First-principles data

In₃Hf₂Mg(100) (space group Cmmm, #65) (8.3 Å thick) was studied in r2SCAN, where its calculated band gap equals 0.00 eV.
Within SOGGA, a Sb dopant on a Ge site (site 1 of 2) in YGe₂NbO₈ (space group I4̄m2, #119) (1/6 substitution) is found to have a substitution energy of 2.99 eV.
Pt₅Ru₃ (space group P4/mmm, #123) was studied in vdW-DF2, where its density of states within about 0.2 eV of the Fermi level equals 1.340 states/eV per atom.
Within HISS, an Al dopant on a Mn site in Mn₃Ag₄Te₈ (space group R3̄m, #166) (1/6 substitution) is found to have a net spin moment of the cell of 18.61 μB and a largest spin moment on one atom of 4.498 μB.
Br substituting for S in 3R β-CuCNS (space group R3m) (1 in 8) was studied in r2SCAN, where its mean distance from the doped site to its nearest neighbour equals 1.780 Å and its change in volume per atom equals 4.268 %.
Al₃Au₃La(100) (space group Pmmn, #59) (8.8 Å thick) was studied in HSE06 (remark: doubtful: it includes the strain energy of another functional's geometry), where its surface energy equals 1.17 J/m².
Mo₆W(001) (space group I4/mmm, #139) (11.0 Å thick) was studied in PET-MAD-S 1.6 (machine-learned potential), where its surface energy equals 3.41 J/m².
Within PBEsol, the (100) surface of SrNbIr (space group P4/nmm) (4.5 Å film) is found to have a density of states within about 0.2 eV of the Fermi level of 1.511 states/eV per atom.
Within LDA, ordered WGe₀.₅Si₁.₅ (space group Immm, #71) is found to have a density of states within about 0.4 eV of the Fermi level of 0.164 states/eV per atom.
Within rVV10, Hf3Zr2Se10 (space group C2/m) is found to have a lowest optical phonon at the zone centre (negative if imaginary) of 40.39 cm⁻¹.
Within PBEsol, Ni₆Pt₅Fe (space group Immm, #71) is found to have a volume of 12.6 Å³ per atom.
GaFe₂Mn(010) (space group Immm, #71) (10.0 Å thick) was studied in HSE06, where its calculated band gap equals 0.00 eV.